{"compound": "BaLaIn", "space_group": "#129", "method": "r2SCAN meta-GGA", "σ_abs/V for a small spherical nanoparticle in water at λ = 400–700 nm [μm²/μm³]": 24, "σ_abs/V for a small spherical nanoparticle in water at λ = 700–1350 nm [μm²/μm³]": 6.0}
{"compound": "Y₃Mg₃CuGa₂", "space_group": "#189", "method": "r2SCAN meta-GGA", "σ_abs/V for a small spherical nanoparticle in water at λ = 400–700 nm [μm²/μm³]": 20, "σ_abs/V for a small spherical nanoparticle in water at λ = 700–1350 nm [μm²/μm³]": 5.4}
{"compound": "La₂Rh₃ZnSb₄", "space_group": "#115", "method": "r2SCAN meta-GGA", "σ_abs/V for a small spherical nanoparticle in water at λ = 400–700 nm [μm²/μm³]": 16, "σ_abs/V for a small spherical nanoparticle in water at λ = 700–1350 nm [μm²/μm³]": 7.7}
{"compound": "CsBiN", "space_group": "#12", "method": "r²SCAN+rVV10", "σ_abs/V for a small spherical nanoparticle in water at λ = 400–700 nm [μm²/μm³]": 17, "σ_abs/V for a small spherical nanoparticle in water at λ = 700–1350 nm [μm²/μm³]": 11}
{"compound": "Mg₃Pd₁₂Cu", "space_group": "#123", "method": "r2SCAN meta-GGA", "σ_abs/V for a small spherical nanoparticle in water at λ = 400–700 nm [μm²/μm³]": 18, "σ_abs/V for a small spherical nanoparticle in water at λ = 700–1350 nm [μm²/μm³]": 4.4}
{"compound": "ZrTaPd₄", "space_group": "#65", "method": "r2SCAN meta-GGA", "σ_abs/V for a small spherical nanoparticle in water at λ = 400–700 nm [μm²/μm³]": 7.8, "σ_abs/V for a small spherical nanoparticle in water at λ = 700–1350 nm [μm²/μm³]": 7.4}
{"compound": "ScRhSb₂", "space_group": "#164", "method": "r2SCAN meta-GGA", "σ_abs/V for a small spherical nanoparticle in water at λ = 400–700 nm [μm²/μm³]": 14, "σ_abs/V for a small spherical nanoparticle in water at λ = 700–1350 nm [μm²/μm³]": 5.5}
{"compound": "TiVGaC", "space_group": "#164", "method": "r2SCAN meta-GGA", "σ_abs/V for a small spherical nanoparticle in water at λ = 400–700 nm [μm²/μm³]": 13, "σ_abs/V for a small spherical nanoparticle in water at λ = 700–1350 nm [μm²/μm³]": 4.6}
{"compound": "Y₈As₃PS₃", "space_group": "#166", "method": "r2SCAN meta-GGA", "σ_abs/V for a small spherical nanoparticle in water at λ = 400–700 nm [μm²/μm³]": 17, "σ_abs/V for a small spherical nanoparticle in water at λ = 700–1350 nm [μm²/μm³]": 16}
{"compound": "BaCuSe₂", "space_group": "#129", "method": "r²SCAN+rVV10", "σ_abs/V for a small spherical nanoparticle in water at λ = 400–700 nm [μm²/μm³]": 9.5, "σ_abs/V for a small spherical nanoparticle in water at λ = 700–1350 nm [μm²/μm³]": 19}
{"compound": "Zr₃Pd₄P₃", "space_group": "#62", "method": "r2SCAN meta-GGA", "σ_abs/V for a small spherical nanoparticle in water at λ = 400–700 nm [μm²/μm³]": 12, "σ_abs/V for a small spherical nanoparticle in water at λ = 700–1350 nm [μm²/μm³]": 4.1}
{"compound": "Ba₂CaZn₃", "space_group": "#65", "method": "r2SCAN meta-GGA", "σ_abs/V for a small spherical nanoparticle in water at λ = 400–700 nm [μm²/μm³]": 35, "σ_abs/V for a small spherical nanoparticle in water at λ = 700–1350 nm [μm²/μm³]": 6.9}
{"compound": "InGa2", "space_group": "P63/mmc", "method": "r2SCAN meta-GGA", "σ_abs/V for a small spherical nanoparticle in water at λ = 400–700 nm [μm²/μm³]": 2.5, "σ_abs/V for a small spherical nanoparticle in water at λ = 700–1350 nm [μm²/μm³]": 0.77}
{"compound": "SrZnIn₄", "space_group": "#63", "method": "r2SCAN meta-GGA", "σ_abs/V for a small spherical nanoparticle in water at λ = 400–700 nm [μm²/μm³]": 10, "σ_abs/V for a small spherical nanoparticle in water at λ = 700–1350 nm [μm²/μm³]": 3.0}
{"compound": "TiNbCu₄", "space_group": "#71", "method": "r2SCAN meta-GGA", "σ_abs/V for a small spherical nanoparticle in water at λ = 400–700 nm [μm²/μm³]": 12, "σ_abs/V for a small spherical nanoparticle in water at λ = 700–1350 nm [μm²/μm³]": 3.0}
{"compound": "Tm2ReB6", "space_group": "Pbam", "method": "r2SCAN meta-GGA", "σ_abs/V for a small spherical nanoparticle in water at λ = 400–700 nm [μm²/μm³]": 10, "σ_abs/V for a small spherical nanoparticle in water at λ = 700–1350 nm [μm²/μm³]": 5.9}
{"compound": "LaNi4Al", "space_group": "P-6m2", "method": "r2SCAN meta-GGA", "σ_abs/V for a small spherical nanoparticle in water at λ = 400–700 nm [μm²/μm³]": 18, "σ_abs/V for a small spherical nanoparticle in water at λ = 700–1350 nm [μm²/μm³]": 4.2}
{"compound": "TbCu₄Al₈", "space_group": "#139", "method": "r2SCAN meta-GGA", "σ_abs/V for a small spherical nanoparticle in water at λ = 400–700 nm [μm²/μm³]": 9.0, "σ_abs/V for a small spherical nanoparticle in water at λ = 700–1350 nm [μm²/μm³]": 3.4}
{"compound": "Zr₆PdC₄", "space_group": "#63", "method": "r2SCAN meta-GGA", "σ_abs/V for a small spherical nanoparticle in water at λ = 400–700 nm [μm²/μm³]": 16, "σ_abs/V for a small spherical nanoparticle in water at λ = 700–1350 nm [μm²/μm³]": 6.8}
{"compound": "RhSbTe", "space_group": "P21/c", "method": "r2SCAN meta-GGA", "σ_abs/V for a small spherical nanoparticle in water at λ = 400–700 nm [μm²/μm³]": 7.9, "σ_abs/V for a small spherical nanoparticle in water at λ = 700–1350 nm [μm²/μm³]": 1.6}
{"compound": "YVB₄", "space_group": "#191", "method": "r2SCAN meta-GGA", "σ_abs/V for a small spherical nanoparticle in water at λ = 400–700 nm [μm²/μm³]": 15, "σ_abs/V for a small spherical nanoparticle in water at λ = 700–1350 nm [μm²/μm³]": 4.7}
{"compound": "Sc₂Ni₂Zn₃", "space_group": "#12", "method": "r2SCAN meta-GGA", "σ_abs/V for a small spherical nanoparticle in water at λ = 400–700 nm [μm²/μm³]": 18, "σ_abs/V for a small spherical nanoparticle in water at λ = 700–1350 nm [μm²/μm³]": 5.1}
{"compound": "Ag₅PTe₂S₄", "space_group": "#38", "method": "r2SCAN meta-GGA", "σ_abs/V for a small spherical nanoparticle in water at λ = 400–700 nm [μm²/μm³]": 10, "σ_abs/V for a small spherical nanoparticle in water at λ = 700–1350 nm [μm²/μm³]": 3.6}
{"compound": "Ti₂Ni₂Ir₂ZnAl", "space_group": "#115", "method": "r2SCAN meta-GGA", "σ_abs/V for a small spherical nanoparticle in water at λ = 400–700 nm [μm²/μm³]": 11, "σ_abs/V for a small spherical nanoparticle in water at λ = 700–1350 nm [μm²/μm³]": 4.4}